DFT results

With HSE06, we obtain for KSnH [P21/m] a theoretical band-gap energy of 0.8 eV.